Calculated properties

We ran r²SCAN on Ti4MoGa3 (I4/mmm) and found that its nearest neighbours (Ti–Ga) is 2.68 Å and its nearest neighbours (Ti–Mo) is 2.71 Å.

When Sr2Np2O7 (#11) is calculated with HSE06, the computed least direct gap is 2.97 eV.

When ScRuRhGa (#47) is calculated with r²SCAN, the elastic constant (C11) is 275 GPa, the elastic constant (C12) is 148 GPa, the elastic constant (C13) is 118 GPa, the elastic constant (C22) is 274 GPa, the elastic constant (C23) is 145 GPa and the elastic constant (C33) is 272 GPa.

When Hf6PtBi (#200) is calculated with r²SCAN, the nearest neighbours (Hf–Hf) is 2.66 Å, the nearest neighbours (Hf–Pt) is 3.06 Å and the nearest neighbours (Hf–Bi) is 3.10 Å.

When TmZrSb (I4/mmm) is calculated with r²SCAN, the plasma frequency is 3.40 eV, the rms Fermi velocity is 3.36 ×10⁵ m/s, the resistivity times mean free path is 16.0 ×10⁻¹⁶ Ω m², the lowest plasma frequency is 2.76 eV, the highest plasma frequency is 3.68 eV and the resistivity times mean free path along best axis is 13.8 ×10⁻¹⁶ Ω m².

We ran r²SCAN on Ca2Al3O5(OH)3 (Cmce) and found that its electrons per atom (filled shells, Al 3p) is 0.7, its band centre from the valence band top (filled shells, Al 3p) is -2.84 eV, its electrons per atom (filled shells, O 2p) is 5.2, its band centre from the valence band top (filled shells, O 2p) is -1.96 eV, its electrons per atom (filled shells, H 1s) is 0.3 and its band centre from the valence band top (filled shells, H 1s) is -5.29 eV.

When La4Sb2AsTe (#10) is calculated with r2SCAN+rVV10, the band centre from the Fermi level (filled shells, Te 5s) is -12.00 eV, the electrons per atom (filled shells, Te 5p) is 4.4 and the band centre from the Fermi level (filled shells, Te 5p) is -3.79 eV.

We ran r2SCAN+U on K4InPu3O12 (#2) and found that its formation energy is -2.47 eV/atom.

When Sn2SBrCl (#13) is calculated with r2SCAN+rVV10, the nearest neighbours (Sn–Cl) is 2.62 Å, the nearest neighbours (Sn–S) is 2.63 Å and the nearest neighbours (Sn–Br) is 3.15 Å.

When C16H34Cu2N8O2PtS4 (P-1) is calculated with r2SCAN+rVV10, the electrons per atom (filled shells, S 3p) is 4.2 and the band centre from the valence band top (filled shells, S 3p) is -3.69 eV.

We ran r²SCAN on La2O2(CN2) (#164) and found that its mean Bader charge (La) is 2.14 e, its mean Bader charge (C) is 1.71 e, its mean Bader charge (O) is -1.36 e and its mean Bader charge (N) is -1.63 e.

When nisbite (NiSb2) is calculated with r²SCAN (remark: metallic, and in good metals electrons carry most of the heat), the electronic thermal conductivity by Wiedemann Franz at 300 K is 54 W/(m K), the bulk over shear modulus is 1.97, the longitudinal sound speed is 4.51 km/s, the transverse sound speed is 2.48 km/s, the mean sound speed is 2.77 km/s, the Debye temperature is 298 K and the minimum lattice thermal conductivity is 0.69 W/(m K).